DFT results

1. Ga3AlAs4 (Pm), +3% shear strain between [001] and [100]: SCAN average electron effective mass 0.05 m0
2. WSeS (P-3m1), +1.2% uniaxial strain along [1-100]: PBE+D3(BJ) average electron effective mass 0.43 m0
3. Tl6SiGeF14 (Cmmm), at 6 GPa: r²SCAN average electron effective mass 0.48 m0
4. Li2TaNbO6 (R3), -1.5% biaxial strain in the (0001) plane, other dimensions held: GGA-PBEsol (remark: doubtful) average electron effective mass 3.92 m0
5. BeCd2MgSe4 (#25): GGA-PBEsol average electron effective mass 0.13 m0
6. MgCdSiGeO6 (R3): GGA-PBE average electron effective mass 0.31 m0
7. O2SnZn (#99): DFT-LDA (remark: doubtful) average electron effective mass 0.33 m0
8. ordered Sc0.5In0.25Al0.25N (#123): GGA-PBE average electron effective mass 0.29 m0
9. lithium niobite (#194), -3.6% uniaxial deformation along [0001], cell otherwise fixed: GGA-PBEsol average electron effective mass 1.47 m0
10. cubic cesium lead bromide, +0.75% shear deformation between [001] and [110]: LAK average electron effective mass 0.26 m0
11. titanium orthosilicate (#109), (100) plane strained biaxially by -0.75%: GGA-PBE average electron effective mass 1.94 m0
12. ordered W0.5Mo0.5S0.5Se1.5 (#156), (0001) plane strained biaxially by -0.75%: PBE+D3(BJ) average electron effective mass 0.48 m0
13. Cu2ScAlO4 (C2/m): PBE+U average electron effective mass 0.58 m0
14. ordered Ge0.125Si0.875C (#156): DFT-LDA average electron effective mass 0.41 m0
15. Al6AsSb5 (#8): GGA-PBEsol average electron effective mass 0.13 m0
16. Si6GeC5 (P31m), -3% uniaxial strain along [11-20]: r²SCAN average electron effective mass 0.31 m0
17. ordered SrHf0.5Ti0.5O3 (#123), at p = 12 GPa: r²SCAN (remark: doubtful) average electron effective mass 0.67 m0
18. ordered Al0.5Ga1.5O3 (#146), (0001) plane strained biaxially by +3%: GGA-PBEsol average electron effective mass 0.22 m0
19. Al4As6GaIn (#21), (001) plane strained biaxially by +1.2%: GGA-PBEsol average electron effective mass 0.07 m0
20. sodium tetrafluoroaurate (#140): GGA-PBE (remark: doubtful) average electron effective mass 2.53 m0
21. aluminum monosulfide (#186), keeping the GaS lattice: PBEsol+D3(BJ) average electron effective mass 0.52 m0
22. zincblende gallium phosphide, uniaxial strain ∥ [110]: +1%: DFT-LDA average electron effective mass 0.30 m0 [expt.: unstrained GaP (zincblende, F-43m): electron mass = 0.35 m_e (X minimum)]
23. ScBiAl2O6 (P4/mmm): DFT-LDA average electron effective mass 0.56 m0
24. sodium indate (#166): GGA-PBE average electron effective mass 0.27 m0
25. KSbSe2 (#13), uniaxial strain ∥ [001]: +1.5%: GGA-PBE average electron effective mass 0.39 m0
26. ordered Sr0.5Ca0.5Mo0.5W0.5O4 (#82): GGA-PBE (remark: doubtful) average electron effective mass 3.07 m0
27. ordered Zn0.5Hg0.5S (#115): r2SCAN+D4 average electron effective mass 0.11 m0
28. ordered Sn0.5Ge0.5O (#31): GGA-PBE (remark: doubtful) average electron effective mass 0.50 m0
29. In2GaAlP4 (I-4), +2% biaxial strain in the (100) plane: GGA-PBEsol average electron effective mass 0.10 m0
30. Al2LaO6Y (#44): GGA-PBEsol average electron effective mass 0.80 m0
31. silica (#46), (001) plane strained biaxially by +0.5%: GGA-PBEsol average electron effective mass 0.60 m0 [expt.: SiO2 (amorphous): electron mass = 0.5 m_e (film, tunnelling effective mass, thermally grown thin oxide, Fowler-Nordheim tunnelling)]
32. MoSeTe (P-6m2): GLLB-SC average electron effective mass 0.68 m0